DFT results

HSE06 hybrid DFT predicts that monoclinic Ag1 Mg1 P1 S4 in Pc, #7 has a calculated smallest valence-to-conduction band separation at the same k-point of 3.22 eV. r2SCAN meta-GGA gives a (20$\bar{1}$) slab of monoclinic titanium dioxide (TiO$_2$) in C2/m, #12 a surface energy of 0.76 J m⁻². Measurements on TiO2 (rutile, P42/mnm) find a mean surface energy of 2.2 J/m² (surface enthalpy). r2SCAN meta-GGA gives tetragonal sodium metaphosphate (NaPO$_3$) in I4$_1$/a, #88 a volumetric mass density of 2.67 g/cm3, a decomposition energy ΔE$_d$ (compound minus competing phases) of -67 meV atom⁻¹ and an energy of cohesion of 5.00 eV atom⁻¹. Experiment gives NaPO3 (amorphous) a density of 2.48 g/cm³. r2SCAN meta-GGA gives monoclinic Al6 P4 Se8 Si1 Zn3 in P2, #3 an E$_f$ of -0.81 eV atom⁻¹. r2SCAN meta-GGA gives orthorhombic N1 O5 Si1 Tm2 Y1 in Cmc2$_1$, #36 an incompressibility of 161 GPa. r2SCAN meta-GGA predicts that the half-Heusler TiIrAs(100) surface in F$\bar{4}$3m, #216 has a surface energy of 2.16 J m⁻². HSE06 hybrid DFT gives triclinic Mo2 O36 Sc17 Ta1 Tc1 in P1, #1 a calculated VBM–CBM gap of 2.34 eV. r2SCAN meta-GGA gives monoclinic Ba1 Bi4 O18 Rb6 Zr4 in P2/m, #10 an E$_f$ of -2.39 eV atom⁻¹. r2SCAN meta-GGA gives the cubic B1 Pd6 Zn2(111) surface in Fm$\bar{3}$m, #225 a surface energy of 1.39 J m⁻². r2SCAN meta-GGA predicts that the (011) surface of Lu2Mg2Ga2HfGeO12 in Ibca has a surface energy of 1.66 J m⁻². r2SCAN meta-GGA gives CaCo(BO3)2 in R-3 an atomic volume of 9.8 Å^3/atom. r2SCAN meta-GGA gives trigonal Ge9 Hf2 O24 Pb1 in P$\bar{3}$1m, #162 an E$_f$ of -2.04 eV atom⁻¹.